DFT results

FeNiRh4In2 in P4/mmm, #123 by r2SCAN meta-GGA -> spin polarization at the Fermi level -37 %